First-principles data

According to PBEsol, monoclinic Cu2Al2S3Te (C2) has an elastic Debye temperature of 339.6 K.
According to TASK, a sheet of trigonal PoSbBr (P3m1) (4 layers) (remark: doubtful) has a work function of 6.64 eV.